First-principles data

YFe$_2$Ge$_2$ in I4/mmm, spin-paired calculation by DFT-r2SCAN → formation energy from the elements -0.27 eV/atom
ZrTi$_2$Nb in P4/mmm by DFT-r2SCAN → formation energy from the elements 0.10 eV/atom
YGaMoO$_6$ in P$\bar{6}$c2 by DFT-r2SCAN → formation energy from the elements -2.56 eV/atom
ZnScNb$_2$N$_5$ in R$\bar{3}$m by DFT-r2SCAN → formation energy from the elements -1.06 eV/atom
Ge$_3$O$_5$ in Pmmn by DFT-r2SCAN → formation energy from the elements -1.53 eV/atom
Sr$_3$La$_2$Sb$_4$ in P4$_1$2$_1$2 by DFT-r2SCAN → formation energy from the elements -1.37 eV/atom
MnAu$_2$ in Cmcm by r2SCAN+rVV10 → formation energy from the elements -0.26 eV/atom
SrBiNbO5 in P21/c by DFT-r2SCAN → formation energy from the elements -2.55 eV/atom